HSE06 run on V2LaCs3O8 (No. 164) finished: calculated least direct gap = 5.08 eV
HSE06 run on Cd4SiS6 (No. 9) finished: calculated least direct gap = 2.55 eV, calculated band gap with spin-orbit coupling = 2.55 eV; vs experiment: band gap 2.75 eV (monoclinic)